Q: What does PBE0 give for hcp Ho (P63/mmc, hexagonal) (remark: 4f moments left out)?
A: The spin moment of holmium is 0.39 Bohr magnetons.
Experimentally, it has an ordered moment of 9.5 μB (hexagonal, for Ho, neutron diffraction).